Ag(100) on a FeSi(110) substrate, lattice match 3 by r2SCAN+rVV10 with HSE06 band edges (remark: this method failed a lab check: a barrier's change between two metals on one substrate) => electron barrier 0.794 eV, hole barrier 0.661 eV
PtSe₂(0001) on a BP(111)B substrate by r2SCAN+rVV10 with HSE06 band edges (remark: this method failed a lab check: a barrier's change between two metals on one substrate) => electron barrier 1.14 eV, hole barrier 0.815 eV
Al(100) on a ThCl₄(101) substrate by r2SCAN+rVV10 with HSE06 band edges (remark: this method failed a lab check: a barrier's change between two metals on one substrate) => electron barrier 1.11 eV, hole barrier 3.96 eV
Au(100) on a SnO(001) substrate, lattice match 2 by r2SCAN+rVV10 with HSE06 band edges (remark: this method failed a lab check: a barrier's change between two metals on one substrate) => electron barrier -0.184 eV, hole barrier 0.426 eV
Au(110) on a Cu₂MgSiS₄(010) substrate by r2SCAN+rVV10 with HSE06 band edges (remark: this method failed a lab check: a barrier's change between two metals on one substrate) => electron barrier 1.88 eV, hole barrier 1.22 eV
Cmcm TaB(010) on P-421m AgYTe2(001) by r2SCAN+rVV10 with HSE06 band edges (remark: this method failed a lab check: a barrier's change between two metals on one substrate) => electron barrier 0.291 eV, hole barrier 1.15 eV
FePt(101) on a BeO(0001)A substrate by r2SCAN+rVV10 with HSE06 band edges (remark: this method failed a lab check: a barrier's change between two metals on one substrate) => electron barrier 4.90 eV, hole barrier 4.70 eV
YGe(010) on a TiO₂(100) (P4₂/mnm) substrate by r2SCAN+rVV10 with HSE06 band edges (remark: this method failed a lab check: a barrier's change between two metals on one substrate) => electron barrier 0.469 eV, hole barrier 2.91 eV
1L-α-In₂Se₃ (tetrahedral In down) in contact with Os(0001) by r2SCAN+rVV10 with HSE06 band edges (remark: the sheet didn't stay whole; this method failed a lab check: a barrier's change between two contacts, against spectra) => electron barrier 0.00764 eV, hole barrier 1.53 eV
PtSe₂(0001) on a Bi₂O₂S(110) substrate by r2SCAN+rVV10 with HSE06 band edges (remark: this method failed a lab check: a barrier's change between two metals on one substrate) => electron barrier 0.807 eV, hole barrier 0.530 eV
C2/c Ta6S(10-1) on Fd-3m Si(110) by r2SCAN+rVV10 with HSE06 band edges (remark: this method failed a lab check: a barrier's change between two metals on one substrate) => electron barrier 0.491 eV, hole barrier 0.625 eV
ErMg(111) on an AcCl₃(101̄0) substrate by r2SCAN+rVV10 with HSE06 band edges (remark: this method failed a lab check: a barrier's change between two metals on one substrate; 4f levels left out) => electron barrier 0.755 eV, hole barrier 5.52 eV
PtSi(100) on a BaZrO₃(100) substrate by r2SCAN+rVV10 with HSE06 band edges (remark: this method failed a lab check: a barrier's change between two metals on one substrate) => electron barrier 1.25 eV, hole barrier 3.43 eV
Gd3Si5 on AlGaAs2(110) by r2SCAN with HSE06 band edges (remark: this method failed a lab check: a barrier's change between two contacts on one III–V crystal; this method failed a lab check: a barrier's change between two nitrides or other such compounds on Si or Ge; 4f levels left out) => electron barrier 0.886 eV, hole barrier 0.853 eV
I41md NbP(001) on P-4m2 AlInP2(100) [zincblende (110)] by r2SCAN+rVV10 with HSE06 band edges (remark: this method failed a lab check: a barrier's change between two metals on one substrate) => electron barrier 1.14 eV, hole barrier 1.05 eV
Cu(111) on a RbTmO₂(0001) substrate by r2SCAN+rVV10 with HSE06 band edges (remark: this method failed a lab check: a barrier's change between two metals on one substrate; 4f levels left out) => electron barrier 4.34 eV, hole barrier 0.774 eV